A pair made of Sr at the Hf position and W at the Hf position in monoclinic hafnium dioxide (charge -1, spin 1/2, about C1 symmetry, nucleus: O with 1 W at 1.95 Å and 2 Hf at 2.14 to 2.16 Å, 1.95 Å from the atom with the most spin) was studied in HSE06, where its ¹⁷O isotropic hyperfine coupling constant equals 2.60 MHz, its anisotropic ¹⁷O hyperfine coupling constant b (A∥ = a + 2b) equals -5.59 MHz, its ¹⁷O quadrupolar coupling constant C<sub>Q</sub> equals -2.96 MHz, its electric field gradient asymmetry parameter equals 0.80, its spin density integrated over the atom's Voronoi cell equals 0.037 electrons and its atomic p spin population ρ<sub>p</sub> (PAW sphere) equals 0.009 electrons.
Within PBEsol on HSE06 geometries, a pair made of Si at the Zr position and Si at the Zr position in monoclinic zirconium oxide (P2<sub>1</sub>/c, #14) (charge +1, spin 1/2, about C1 symmetry, nucleus: O with 1 Si at 1.65 Å and 2 Zr at 2.18 to 2.72 Å, 2.13 Å from the atom with the most spin) is found to have a ¹⁷O isotropic hyperfine coupling constant of -51.7 MHz, an anisotropic ¹⁷O hyperfine coupling constant b (A∥ = a + 2b) of -55.7 MHz, a ¹⁷O quadrupolar coupling constant C<sub>Q</sub> of 4.89 MHz and a spin density integrated over the atom's Voronoi cell of 0.348 electrons.
Within DD-PBE0 on HSE06 geometries, Cd at the Al position in alpha-aluminium oxide (charge 0, spin 1/2, about C1 symmetry, nucleus: O with 3 Al at 1.87 to 2.01 Å and 1 Cd at 2.18 Å, with the most spin) is found to have a ¹⁷O isotropic hyperfine coupling constant of -45.4 MHz, an anisotropic ¹⁷O hyperfine coupling constant b (A∥ = a + 2b) of -55.0 MHz, a ¹⁷O quadrupolar coupling constant C<sub>Q</sub> of -5.42 MHz and a spin density integrated over the atom's Voronoi cell of 0.325 electrons.